DFT results

## ordered W<sub>0.5</sub>Mo<sub>0.5</sub>Ge, (11-20)-oriented film, around 10 Å in thickness
DFT-HSE06 results
density of states N(E) averaged over approximately E<sub>F</sub> ± 0.2 eV: 0.373 states/eV per atom